Simulation summary

Within r²SCAN, tetragonal strontium manganese platinum antimonide (Sr2MnPt4Sb3) (space group P-4m2) is found to have a mean Bader charge on strontium atoms of 1.44 e, a mean Bader charge on manganese atoms of 0.83 e, a mean Bader charge on platinum atoms of -1.15 e and a mean Bader charge on antimony atoms of 0.30 e.

monoclinic C6H8N4O4 (space group Cc) was studied in r²SCAN+rVV10, where its mean Bader charge on carbon atoms equals 0.42 e, its mean Bader charge on hydrogen atoms equals 0.33 e, its mean Bader charge on oxygen atoms equals -0.75 e and its mean Bader charge on nitrogen atoms equals -0.54 e.

Within r²SCAN, orthorhombic yttrium bismuth ruthenium oxide (YBiRu2O7) (space group Imma) is found to have a mean Bader charge on yttrium atoms of 2.27 e, a mean Bader charge on bismuth atoms of 2.01 e, a mean Bader charge on ruthenium atoms of 1.88 e and a mean Bader charge on oxygen atoms of -1.15 e.

tetragonal La2Ir3CuGa4 intermetallic (space group P-4m2) was studied in r²SCAN, where its mean Bader charge on lanthanum atoms equals 1.64 e, its mean Bader charge on iridium atoms equals -1.43 e, its mean Bader charge on copper atoms equals -0.19 e and its mean Bader charge on gallium atoms equals 0.31 e.

Within r²SCAN+rVV10, BaYTe2 (space group R-3m) is found to have a mean Bader charge on barium atoms of 1.26 e, a mean Bader charge on yttrium atoms of 1.74 e and a mean Bader charge on tellurium atoms of -1.50 e.

orthorhombic potassium rhodium plutonium sulfide (KRhPu2S4) (space group Cmcm) was studied in r²SCAN, where its mean Bader charge on potassium atoms equals 0.83 e, its mean Bader charge on rhodium atoms equals 0.07 e, its mean Bader charge on plutonium atoms equals 1.77 e and its mean Bader charge on sulfur atoms equals -1.11 e.

hexagonal Ca2NbIr3 intermetallic (space group P6_3/mmc) was studied in r²SCAN, where its mean Bader charge on calcium atoms equals 1.33 e, its mean Bader charge on niobium atoms equals 1.14 e and its mean Bader charge on iridium atoms equals -1.27 e.

Within r²SCAN+rVV10, monoclinic indium tin antimonide (In2SnSb3) (space group Cc) is found to have a mean Bader charge on indium atoms of 0.50 e, a mean Bader charge on tin atoms of 0.38 e and a mean Bader charge on antimony atoms of -0.46 e.

Within r²SCAN, tetragonal SrTiIr intermetallic (space group P4/nmm) is found to have a mean Bader charge on strontium atoms of 1.25 e, a mean Bader charge on titanium atoms of 1.36 e and a mean Bader charge on iridium atoms of -2.61 e.

Within r²SCAN+rVV10, monoclinic lanthanum silver selenide (LaAgSe2) (space group Pm) is found to have a mean Bader charge on silver atoms of 0.22 e, a mean Bader charge on lanthanum atoms of 1.82 e and a mean Bader charge on selenium atoms of -1.02 e.

monoclinic Ba2(ClO2)4·7H2O (space group C2/c) was studied in r²SCAN+rVV10, where its mean Bader charge on barium atoms equals 1.70 e, its mean Bader charge on hydrogen atoms equals 0.63 e, its mean Bader charge on chlorine atoms equals 0.96 e and its mean Bader charge on oxygen atoms equals -1.07 e.

Within r²SCAN, tetragonal Sc5Ni4Pd intermetallic (space group P4/mmm) is found to have a mean Bader charge on scandium atoms of 1.50 e, a mean Bader charge on nickel atoms of -1.50 e and a mean Bader charge on palladium atoms of -1.51 e.

Within r²SCAN, monoclinic barium zirconium molybdenum nitride (BaZrMoN4) (space group P2_1/m) is found to have a mean Bader charge on barium atoms of 1.52 e, a mean Bader charge on zirconium atoms of 2.37 e, a mean Bader charge on molybdenum atoms of 2.11 e and a mean Bader charge on nitrogen atoms of -1.50 e.

orthorhombic palladium silver antimonide (Pd8AgSb2) (space group Immm) was studied in r²SCAN, where its mean Bader charge on palladium atoms equals -0.18 e, its mean Bader charge on silver atoms equals 0.10 e and its mean Bader charge on antimony atoms equals 0.68 e.

Within r²SCAN+rVV10, monoclinic europium thorium arsenide (EuTh4As5) (space group C2/m) is found to have a mean Bader charge on europium atoms of 1.38 e, a mean Bader charge on thorium atoms of 1.87 e and a mean Bader charge on arsenic atoms of -1.77 e.

Within r²SCAN+U, monoclinic potassium nickel rhodium oxide (K2NiRh2O6) (space group C2/m) is found to have a mean Bader charge on potassium atoms of 0.85 e, a mean Bader charge on nickel atoms of 1.33 e, a mean Bader charge on rhodium atoms of 1.55 e and a mean Bader charge on oxygen atoms of -1.02 e.

Within r²SCAN, tetragonal calcium ruthenium iridium germanide (CaRuIrGe2) (space group I-4m2) is found to have a mean Bader charge on calcium atoms of 1.44 e, a mean Bader charge on ruthenium atoms of -0.45 e, a mean Bader charge on iridium atoms of -1.01 e and a mean Bader charge on germanium atoms of 0.01 e.

Within r²SCAN+rVV10, monoclinic Ag2CdSnTe3S (space group Cm) is found to have a mean Bader charge on silver atoms of 0.22 e, a mean Bader charge on cadmium atoms of 0.69 e, a mean Bader charge on tin atoms of 1.00 e, a mean Bader charge on tellurium atoms of -0.43 e and a mean Bader charge on sulfur atoms of -0.84 e.

orthorhombic PtAu14In intermetallic (space group Amm2) was studied in r²SCAN, where its mean Bader charge on platinum atoms equals -0.29 e, its mean Bader charge on gold atoms equals -0.05 e and its mean Bader charge on indium atoms equals 0.99 e.

Within r²SCAN+rVV10, monoclinic C2H4N4O3S (space group P2_1/c) is found to have a mean Bader charge on carbon atoms of 0.78 e, a mean Bader charge on hydrogen atoms of 0.45 e, a mean Bader charge on oxygen atoms of -0.58 e, a mean Bader charge on nitrogen atoms of -0.52 e and a mean Bader charge on sulfur atoms of 0.44 e.

monoclinic potassium tin vanadium telluride (KSnVTe4) (space group Pm) was studied in r²SCAN+rVV10, where its mean Bader charge on potassium atoms equals 0.80 e, its mean Bader charge on tin atoms equals 0.87 e, its mean Bader charge on vanadium atoms equals 1.20 e and its mean Bader charge on tellurium atoms equals -0.72 e.

Within r²SCAN, cubic Ba2BiSbO6 (space group Pn-3) is found to have a mean Bader charge on barium atoms of 1.60 e, a mean Bader charge on bismuth atoms of 2.01 e, a mean Bader charge on antimony atoms of 3.01 e and a mean Bader charge on oxygen atoms of -1.37 e.

Within r²SCAN+rVV10, trigonal WMo2Se4S2 (space group P3m1) is found to have a mean Bader charge on tungsten atoms of 1.48 e, a mean Bader charge on molybdenum atoms of 1.04 e, a mean Bader charge on selenium atoms of -0.52 e and a mean Bader charge on sulfur atoms of -0.75 e.

Within r²SCAN+rVV10, triclinic C11H18N4O2S2 (space group P-1) is found to have a mean Bader charge on carbon atoms of 0.33 e, a mean Bader charge on hydrogen atoms of 0.06 e, a mean Bader charge on oxygen atoms of -0.59 e, a mean Bader charge on nitrogen atoms of -0.85 e and a mean Bader charge on sulfur atoms of -0.02 e.

Within r²SCAN+rVV10, trigonal sodium lithium osmium bromide (NaLiOsBr6) (space group P-31c) is found to have a mean Bader charge on sodium atoms of 0.87 e, a mean Bader charge on lithium atoms of 0.90 e, a mean Bader charge on osmium atoms of 1.16 e and a mean Bader charge on bromine atoms of -0.49 e.

Within r²SCAN, olivine Lu2ZnS4 is found to have a mean Bader charge on lutetium atoms of 2.03 e, a mean Bader charge on zinc atoms of 0.96 e and a mean Bader charge on sulfur atoms of -1.25 e.

trigonal BiSiTe3 (space group P-31m) was studied in r²SCAN+rVV10, where its mean Bader charge on bismuth atoms equals 0.80 e, its mean Bader charge on silicon atoms equals 0.71 e and its mean Bader charge on tellurium atoms equals -0.50 e.

Mg3AsP (space group P21/m) was studied in r²SCAN+rVV10, where its mean Bader charge on magnesium atoms equals 1.61 e, its mean Bader charge on arsenic atoms equals -2.46 e and its mean Bader charge on phosphorus atoms equals -2.37 e.

Within r²SCAN+rVV10, orthorhombic SrTeS3 (space group Pnma) is found to have a mean Bader charge on strontium atoms of 1.60 e, a mean Bader charge on tellurium atoms of 1.17 e and a mean Bader charge on sulfur atoms of -0.93 e.

Within r²SCAN+rVV10, monoclinic potassium thallium tin telluride (KTlSnTe2) (space group C2/m) is found to have a mean Bader charge on potassium atoms of 0.79 e, a mean Bader charge on thallium atoms of 0.35 e, a mean Bader charge on tin atoms of 0.58 e and a mean Bader charge on tellurium atoms of -0.86 e.

Within r²SCAN+rVV10, C11H21O2P (space group P-1) is found to have a mean Bader charge on carbon atoms of -0.05 e, a mean Bader charge on hydrogen atoms of 0.02 e, a mean Bader charge on phosphorus atoms of 3.00 e and a mean Bader charge on oxygen atoms of -1.38 e.

Cd4SeS3 (space group R3m) was studied in r²SCAN+rVV10, where its mean Bader charge on cadmium atoms equals 0.90 e, its mean Bader charge on selenium atoms equals -0.81 e and its mean Bader charge on sulfur atoms equals -0.93 e.